First-principles data

r2SCAN predicts that W$_{2}$BiAgO$_{8}$ [#82] has an average partial charge on silver by Bader partitioning of 0.80 e, an average partial charge on bismuth by Bader partitioning of 2.16 e, an average partial charge on tungsten by Bader partitioning of 2.98 e and an average partial charge on oxygen by Bader partitioning of -1.11 e. r2SCAN gives K2(N3)I [P4/mbm] an average partial charge on potassium by Bader partitioning of 0.85 e, an average partial charge on nitrogen by Bader partitioning of -0.29 e and an average partial charge on iodine by Bader partitioning of -0.82 e.